First-principles data

bare C54-TiSi2(001), HfCl4 adsorbed, 1.57 nm² cell by r2SCAN+rVV10 (remark: the slab has a lower form) -> shortest distance from the molecule's Hf to the surface's Si 2.61 Å, shortest distance from the molecule's Cl to the surface's Ti 2.43 Å, max. Δd/d_0 of the molecule's Hf-Cl bonds on adsorption 18 %, net Bader charge of the adsorbed molecule -0.84 e